DFT results

DFT-PBEsol gives Hf2AsTe2 in R-3m a density of 9.19 g/cm³, an energy above competing phases of -18 meV/atom and a states at Fermi level of 0.33 per eV per atom.

DFT-r2SCAN gives ScTi2N2 in C2/m a density of 4.62 g/cm³, an energy above competing phases of 54 meV/atom, a cohesive energy of 6.29 eV/atom and a states at Fermi level of 0.39 per eV per atom.

r²SCAN+rVV10 predicts that TlIn2GaTe4 in I222 has a density of 6.71 g/cm³, an energy above competing phases of 46 meV/atom and a cohesive energy of 2.99 eV/atom.

DFT-r2SCAN predicts that KHgSb in P6_3/mmc has a density of 5.78 g/cm³, an energy above competing phases of -56 meV/atom, a cohesive energy of 1.75 eV/atom and a states at Fermi level of 0.03 per eV per atom.

DFT-r2SCAN predicts that FeGa2Al6 in P-62m has a density of 4.27 g/cm³, an energy above competing phases of 57 meV/atom, a cohesive energy of 3.59 eV/atom and a states at Fermi level of 0.23 per eV per atom.

DFT-r2SCAN predicts that Mg2Ni3P in R-3m has a density of 5.61 g/cm³, an energy above competing phases of -42 meV/atom, a cohesive energy of 3.94 eV/atom and a states at Fermi level of 0.53 per eV per atom.

r²SCAN+rVV10 gives Ho6FeBi2 in P-62m a density of 9.99 g/cm³ and a states at Fermi level of 0.69 per eV per atom.

r²SCAN+U+rVV10 predicts that double perovskite strontium copper tellurate has a density of 6.18 g/cm³ and an energy above competing phases of -26 meV/atom.